Relaxed structures from a DFT study of the reaction H2Se(g) → SeH* + H* (dissociative adsorption; SeH goes to the Al atom and H to the As atom) at two bonded surface atoms (bare Al and bare As) on clean AlAs(110)

They can include metastable forms, forms that only their symmetry keeps from distorting, and reference structures, such as a clean host or a free molecule. Many lattices were held, and may come from another functional. Learned potentials proposed many of the starting structures, and made any amorphous part.

A slab (30 Al, 30 As, 14 H and 1 Se atoms), relaxed in r2SCAN+rVV10 with the first 24 atoms held:
75
Lattice="12.0183 0 0 0 11.331 0 0 0 25" pbc="T T F"
H 0 0.912 6
H 4.006 0.912 6
H 8.012 0.912 6
H 2.003 3.366 6.041
H 6.009 3.366 6.041
H 10.015 3.366 6.041
H 0 6.578 6
H 4.006 6.578 6
H 8.012 6.578 6
H 2.003 9.031 6.041
H 6.009 9.031 6.041
H 10.015 9.031 6.041
Al 0 0 7.29
Al 4.006 0 7.29
Al 8.012 0 7.29
As 2.003 4.249 7.29
As 6.009 4.249 7.29
As 10.015 4.249 7.29
Al 0 5.665 7.29
Al 4.006 5.665 7.29
Al 8.012 5.665 7.29
As 2.003 9.915 7.29
As 6.009 9.915 7.29
As 10.015 9.915 7.29
As -0.001 1.347 9.314
As 8.013 1.347 9.314
As 4.006 1.352 9.311
Al 2.001 2.763 9.269
Al 6.011 2.764 9.269
Al 10.015 2.762 9.267
As -0.001 7.011 9.318
As 4.006 7.004 9.319
As 8.011 7.01 9.318
Al 2.006 8.42 9.26
Al 6.006 8.422 9.262
Al 10.014 8.424 9.265
As 2 4.154 11.301
As 6.012 4.156 11.298
As 10.014 4.153 11.299
Al 4.006 5.577 11.295
Al 8.012 5.584 11.292
Al 12.017 5.583 11.291
As 2.004 9.83 11.281
As 6.01 9.829 11.285
As 10.013 9.82 11.297
Al 4.008 11.259 11.281
Al 8.014 11.254 11.287
Al 12.015 11.251 11.285
As 0.006 1.358 13.288
As 4.007 1.382 13.276
As 8.002 1.363 13.288
As 0.002 7.024 13.297
As 4.012 7.004 13.279
As 8.008 7.023 13.297
Al 2.022 8.428 13.324
Al 5.996 8.439 13.342
Al 2.003 2.803 13.388
Al 6.007 2.811 13.391
Al 10.013 2.779 13.375
Al 10.013 8.437 13.364
Al 0.007 5.161 14.842
Al 8.017 10.845 14.832
Al 11.98 10.844 14.834
Al 4.032 10.87 14.812
Al 8.002 5.167 14.851
Al 4.009 5.384 15.108
As 2.012 9.708 15.445
As 2.01 4.022 15.501
As 6.002 4.021 15.51
As 10.015 4.007 15.502
As 6.008 9.673 15.485
As 10.004 9.657 15.513
H 3.058 8.001 16.578
Se 4.026 6.973 17.168
H 2.922 6.238 17.814

A slab (30 Al, 30 As, 14 H and 1 Se atoms), relaxed in r2SCAN+rVV10 with the first 24 atoms held:
75
Lattice="12.0183 0 0 0 11.331 0 0 0 25" pbc="T T F"
H 0 0.912 6
H 4.006 0.912 6
H 8.012 0.912 6
H 2.003 3.366 6.041
H 6.009 3.366 6.041
H 10.015 3.366 6.041
H 0 6.578 6
H 4.006 6.578 6
H 8.012 6.578 6
H 2.003 9.031 6.041
H 6.009 9.031 6.041
H 10.015 9.031 6.041
Al 0 0 7.29
Al 4.006 0 7.29
Al 8.012 0 7.29
As 2.003 4.249 7.29
As 6.009 4.249 7.29
As 10.015 4.249 7.29
Al 0 5.665 7.29
Al 4.006 5.665 7.29
Al 8.012 5.665 7.29
As 2.003 9.915 7.29
As 6.009 9.915 7.29
As 10.015 9.915 7.29
As 0.001 1.343 9.318
As 4.009 1.343 9.318
As 8.01 1.35 9.311
Al 2.007 2.754 9.251
Al 6.008 2.764 9.267
Al 10.015 2.758 9.265
As 0 7.019 9.309
As 4.008 7.003 9.33
As 8.01 7.008 9.319
Al 2.012 8.423 9.266
Al 6.006 8.423 9.265
Al 10.009 8.423 9.26
As 2.008 4.181 11.254
As 6.01 4.162 11.292
As 10.012 4.163 11.294
Al 4.023 5.6 11.332
Al 8.006 5.594 11.302
Al 12.009 5.589 11.274
As 2.009 9.81 11.302
As 6.019 9.812 11.296
As 10.005 9.817 11.287
Al 4.017 11.236 11.284
Al 12.016 11.23 11.28
Al 8.01 11.255 11.282
Al 2.013 2.718 13.225
As 12.01 1.349 13.279
As 4.03 1.354 13.281
As 8.008 1.378 13.269
As 8.001 7.007 13.323
As 12.015 7.056 13.262
Al 6.01 2.821 13.378
Al 10.015 2.785 13.358
As 4.02 6.98 13.353
Al 2.05 8.437 13.383
Al 5.991 8.446 13.381
Al 9.99 8.453 13.364
Al 11.855 5.255 14.827
Al 4.027 10.835 14.832
Al 12.01 10.825 14.821
Al 8.009 10.864 14.817
Al 7.98 5.149 14.887
As 2.044 4.278 15.142
Al 4.213 5.579 15.386
As 6.027 3.95 15.526
As 9.992 3.968 15.534
As 2.004 9.696 15.498
As 6.028 9.688 15.509
As 10.005 9.68 15.495
H 1.865 3.337 16.31
H 3.136 7.646 16.998
Se 4.136 6.663 17.46

A slab (30 Al, 30 As, 14 H and 1 Se atoms), relaxed in r2SCAN+rVV10 with the first 24 atoms held:
75
Lattice="12.0183 0 0 0 11.331 0 0 0 25" pbc="T T F"
H 0 0.912 6
H 4.006 0.912 6
H 8.012 0.912 6
H 2.003 3.366 6.041
H 6.009 3.366 6.041
H 10.015 3.366 6.041
H 0 6.578 6
H 4.006 6.578 6
H 8.012 6.578 6
H 2.003 9.031 6.041
H 6.009 9.031 6.041
H 10.015 9.031 6.041
Al 0 0 7.29
Al 4.006 0 7.29
Al 8.012 0 7.29
As 2.003 4.249 7.29
As 6.009 4.249 7.29
As 10.015 4.249 7.29
Al 0 5.665 7.29
Al 4.006 5.665 7.29
Al 8.012 5.665 7.29
As 2.003 9.915 7.29
As 6.009 9.915 7.29
As 10.015 9.915 7.29
As 8.014 1.347 9.315
As 12.017 1.348 9.314
As 4.008 1.352 9.311
Al 2.002 2.762 9.267
Al 6.012 2.764 9.268
Al 10.015 2.763 9.266
As 0 7.011 9.317
As 4.006 7.004 9.319
As 8.011 7.011 9.318
Al 2.007 8.421 9.261
Al 6.005 8.422 9.261
Al 10.015 8.424 9.265
As 2.001 4.154 11.297
As 6.011 4.156 11.297
As 10.015 4.156 11.298
Al 0.001 5.585 11.291
Al 4.005 5.579 11.296
Al 8.011 5.585 11.292
As 2.004 9.828 11.284
As 6.008 9.828 11.283
As 10.014 9.819 11.298
Al 4.006 11.259 11.282
Al 8.014 11.251 11.285
Al 12.016 11.251 11.284
As 0.007 1.362 13.283
As 4.005 1.381 13.278
As 8.004 1.363 13.284
As 0.003 7.022 13.299
As 4.005 6.996 13.285
As 8.008 7.022 13.3
Al 2.021 8.43 13.333
Al 5.99 8.43 13.332
Al 2.003 2.809 13.389
Al 6.007 2.809 13.388
Al 10.014 2.779 13.371
Al 10.015 8.437 13.366
Al 0.009 5.158 14.845
Al 8.002 5.158 14.845
Al 4.005 10.872 14.817
Al 8.041 10.853 14.832
Al 11.99 10.853 14.832
Al 4.005 5.371 15.116
As 2.004 4.012 15.51
As 6.005 4.012 15.507
As 10.014 4.004 15.498
As 2 9.699 15.461
As 6.011 9.699 15.46
As 10.015 9.658 15.515
H 2.957 7.823 16.677
H 5.058 7.825 16.673
Se 4.009 6.869 17.194

A slab (30 Al, 30 As, 14 H and 1 Se atoms), relaxed in r2SCAN+rVV10 with the first 24 atoms held:
75
Lattice="12.0183 0 0 0 11.331 0 0 0 25" pbc="T T F"
H 0 0.912 6
H 4.006 0.912 6
H 8.012 0.912 6
H 2.003 3.366 6.041
H 6.009 3.366 6.041
H 10.015 3.366 6.041
H 0 6.578 6
H 4.006 6.578 6
H 8.012 6.578 6
H 2.003 9.031 6.041
H 6.009 9.031 6.041
H 10.015 9.031 6.041
Al 0 0 7.29
Al 4.006 0 7.29
Al 8.012 0 7.29
As 2.003 4.249 7.29
As 6.009 4.249 7.29
As 10.015 4.249 7.29
Al 0 5.665 7.29
Al 4.006 5.665 7.29
Al 8.012 5.665 7.29
As 2.003 9.915 7.29
As 6.009 9.915 7.29
As 10.015 9.915 7.29
As 8.014 1.348 9.314
As 12.017 1.348 9.314
As 4.006 1.352 9.311
Al 2.001 2.763 9.268
Al 6.011 2.763 9.267
Al 10.015 2.763 9.266
As 0 7.011 9.317
As 4.006 7.005 9.318
As 8.013 7.012 9.317
Al 2.006 8.422 9.262
Al 6.006 8.421 9.259
Al 10.016 8.425 9.265
As 2 4.156 11.298
As 6.012 4.157 11.297
As 10.014 4.154 11.3
Al 0 5.585 11.292
Al 4.005 5.578 11.294
Al 8.012 5.586 11.291
As 2.003 9.828 11.286
As 6.008 9.832 11.28
As 10.016 9.821 11.298
Al 0 11.254 11.287
Al 4.003 11.26 11.281
Al 8.016 11.252 11.284
As 0.011 1.364 13.289
As 4.006 1.384 13.276
As 8.005 1.359 13.287
As 0.004 7.023 13.297
As 4.002 7.005 13.277
As 8.008 7.025 13.298
Al 2.017 8.438 13.343
Al 5.99 8.431 13.324
Al 2.006 2.814 13.39
Al 6.01 2.807 13.384
Al 10.018 2.778 13.374
Al 10.017 8.438 13.364
Al 8.008 5.16 14.842
Al 8.048 10.847 14.834
Al 12.013 10.847 14.832
Al 3.98 10.872 14.811
Al 0.014 5.166 14.85
Al 4.009 5.381 15.102
As 6 9.71 15.447
As 2.013 4.022 15.512
As 6.006 4.019 15.499
As 10.019 4.006 15.501
As 2.005 9.675 15.483
As 10.025 9.659 15.513
H 4.961 7.997 16.597
Se 3.986 6.965 17.168
H 5.087 6.226 17.813
